When BaZrTe3 (space group Cmmm, no. 65) is calculated with PBEsol, the ΔHf is -1.1 eV/atom.

We ran PBEsol on Cs2P2SO5 (space group Imm2, no. 44) and found that its max. Γ phonon freq. (computed cell) is 1223 1/cm.

Experimentally, unstrained MnO (Fm-3m) has a band gap of 3.6 eV (298 K). We ran HISS on MnO (manganese monoxide) (space group P63mc, no. 186) (cell parameters taken from CdO) and found that its calculated Eg is 1.5 eV.

When In2Ga3BSb6 (space group Pmm2, no. 25) is calculated with PET-MAD-S 1.6 (machine-learned potential), the shear modulus (VRH average) is 29.01 GPa, the modulus of elasticity (Hill average) is 73.30 GPa, the Poisson's ratio (Hill) is 0.263, the Vickers hardness HV from an empirical formula is 4.381 GPa, the longitudinal sound speed in the polycrystalline material is 3.985 km/s and the S-wave velocity of the polycrystalline material is 2.259 km/s.